## orthorhombic ScAlN2(110) [wurtzite (10-10)]/trigonal SiO2(01-11) interface
r2SCAN+rVV10 results
work of separation (WoS): 2.01 J/m²
smallest cross-interface atomic separation: 1.70 Å
interface dipole Δ: -0.824 eV

## Pm-3m KTaO3(110) on Fm-3m Li2S(110)
r2SCAN+rVV10 results
work of separation (WoS): 1.07 J/m²
smallest cross-interface atomic separation: 2.02 Å
interface dipole Δ: -1.45 eV

## CuZr5Te4 [P-6m2]
r2SCAN+rVV10 results
remark: the magnetic order is undecided
site magnetic moment (max.): 0.24 μB
magnetisation μ0M: 0.06 T
magnitude of the spin polarization at the Fermi level: 42 %
energetic preference for ferromagnetism over the lowest-lying alternative ordering: 1 meV per magnetic atom

## cubic KF(100)/cubic MnS(100) interface
r2SCAN+rVV10 results
work of separation (WoS): 0.533 J/m²
smallest cross-interface atomic separation: 2.20 Å
interface dipole Δ: -3.13 eV

## single-layer GeSe on an AuIn2(111) electrode
r2SCAN+rVV10 with HSE06 band edges results
remark: this method failed a lab check: a barrier's change between two contacts, against spectra
electron injection barrier: 0.764 eV
hole injection barrier: 1.11 eV

## cubic KCl(110)/orthorhombic Na3AgO2(110) interface
r2SCAN+rVV10 results
work of separation (WoS): 0.664 J/m²
smallest cross-interface atomic separation: 2.43 Å
interface dipole Δ: 0.0911 eV

## cubic KTaO3
r2SCAN results
epitaxial strain on GaN(0001) at the optimal symmetry-conserving lattice match: 2.3 %
minimal coincident interface area (MCIA) with GaN(0001) at 2% tolerance: 114 Å²
in-plane strain for the best simple symmetry-conserving match to (0001)-oriented GaN: 2.3 %
lattice mismatch strain with the GaN(0001) substrate at the best simple match: 2.3 %

## BiTeCl/PdS2 bilayer
HSE06 with r2SCAN's spin-orbit shift results
theoretical band gap Eg of the bottom layer: 2.21 eV
theoretical band gap Eg of the top layer: 1.54 eV

## P-6m2 ZrTe(10-11) on Pn-3m Cu2O(110)
r2SCAN+rVV10 results
smallest cross-interface atomic separation: 1.93 Å
interface dipole Δ: -1.34 eV

## cubic MgO(100)/tetragonal AlInAs2(001) [zincblende (100)] stack
r2SCAN+rVV10 with HSE06 band edges results
hole barrier from the film into the substrate: -2.67 eV
electron barrier from the substrate into the film: 2.63 eV

## R-3m Cs2O(10-14) on I4/mmm Rb2CaH4(001)
r2SCAN+rVV10 results
work of separation (WoS): 0.220 J/m²
smallest cross-interface atomic separation: 2.77 Å
interface dipole Δ: -0.477 eV

## Ir3Au on amorphous HfSiO4
r2SCAN results
remark: a learned potential made the glass; this method failed a lab check: effective work function on HfO₂
WF_eff: 4.98 eV